With CCSD(T)//ωB97X-D3(BJ), we obtain for the loss of SH from Se(SH)₂ to give Se(SH) in the gas phase (remark: not checked against measurements) a bond dissociation energy at 0 K of 2.12 eV.
With B2GP-PLYP-D3(BJ)//ωB97X-D3(BJ), we obtain for gas-phase SiH₂I fragmenting into SiH₂ and atomic iodine (remark: not checked against measurements) a bond dissociation energy at 0 K of 2.34 eV.
Calculations on the gas-phase dissociation Hf(NEtMe)3 → Hf(NEtMe)2 + NEtMe with ωB97M-V//ωB97X-D3(BJ) (remark: not checked against measurements) yield a bond dissociation energy at 0 K of 3.77 eV.
With ωB97M-V//ωB97X-D3(BJ), we obtain for the loss of PH₃ from TiF₄(PH₃) to give TiF₄ in the gas phase (remark: not checked against measurements) a bond dissociation energy at 0 K of 0.17 eV.
With PBE0-D3(BJ)//ωB97X-D3(BJ), we obtain for gas-phase BOI fragmenting into BO and atomic iodine (remark: not checked against measurements) a bond dissociation energy at 0 K of 3.66 eV.
With r2SCAN-D4//ωB97X-D3(BJ), we obtain for gas-phase SiHF₃ fragmenting into SiF₃ and atomic hydrogen (remark: not checked against measurements) a bond dissociation energy at 0 K of 4.04 eV.
Calculations on the gas-phase dissociation Li(allyl) → Li + allyl with PBE0-D3(BJ)//ωB97X-D3(BJ) (remark: not checked against measurements) yield a bond dissociation energy at 0 K of 2.01 eV.
Calculations on the gas-phase dissociation HfCl4(NMe3) → HfCl4 + NMe3 with r2SCAN-D4//ωB97X-D3(BJ) (remark: not checked against measurements) yield a bond dissociation energy at 0 K of 0.99 eV.